Computed values

[HSE06 hybrid DFT] AlN, carbon–vacancy defect pair (C(N)–Va(Al)), total magnetic moment 1 μB for q = +1 and 0 μB for q = 0, metastable configuration at q = +1 (remark: it has rearranged away from the named sites; one charge is never the lowest (negative U); the same atoms are lower as another defect; such values missed their lab check): Franck–Condon shift d_FC in charge state +1, from the geometry of charge state 0 = 0.80 eV, Huang–Rhys factor in charge state +1, starting from the geometry of charge state 0 = 16, effective phonon energy at charge +1, +1/0 configuration coordinate = 43 meV, Franck–Condon shift d_FC in charge state 0, from the geometry of charge state +1 = 0.99 eV, Huang–Rhys factor in charge state 0, starting from the geometry of charge state +1 = 18, effective phonon energy at charge 0, +1/0 configuration coordinate = 49 meV
[r2SCAN meta-GGA] beta-Ga2O3 in C2/m, vanadium (V, which isn't a vacancy) on Ga's site, on the Ga site with 6 O neighbours at a mean 2.00 Å, net spin 0 μB at charge +2 and 1 μB at charge +1, in a metastable form at charge +2 (remark: such values missed their lab check): Franck–Condon shift d_FC in charge state +2, from the geometry of charge state +1 = 0.89 eV, Huang–Rhys factor in charge state +2, starting from the geometry of charge state +1 = 22, effective phonon energy at charge +2, +2/+1 configuration coordinate = 33 meV, Franck–Condon shift d_FC in charge state +1, from the geometry of charge state +2 = 1.02 eV, Huang–Rhys factor in charge state +1, starting from the geometry of charge state +2 = 25, effective phonon energy at charge +1, +2/+1 configuration coordinate = 34 meV
[HSE06 hybrid DFT] 3C-SiC in F-43m, B on C's site, net spin 2 μB at charge +1 and 1 μB at charge 0 (remark: from an extrapolated curve; such values missed their lab check): Franck–Condon shift d_FC in charge state +1, from the geometry of charge state 0 = 0.29 eV, Huang–Rhys factor in charge state +1, starting from the geometry of charge state 0 = 4.6
[DD-r2SCAN] α-quartz SiO2, phosphorus–oxygen defect pair (P(Si)–O(i)), total magnetic moment 1 μB for q = 0 and 0 μB for q = -1, metastable configuration at q = 0 (remark: such values missed their lab check): Franck–Condon shift d_FC in charge state 0, from the geometry of charge state -1 = 2.32 eV, Huang–Rhys factor in charge state 0, starting from the geometry of charge state -1 = 67, effective phonon energy at charge 0, 0/-1 configuration coordinate = 31 meV, Franck–Condon shift d_FC in charge state -1, from the geometry of charge state 0 = 2.26 eV, Huang–Rhys factor in charge state -1, starting from the geometry of charge state 0 = 44, effective phonon energy at charge -1, 0/-1 configuration coordinate = 46 meV